Calculated properties

AlSiSe [R-3m]; HSE; computed energy gap: 1.8 eV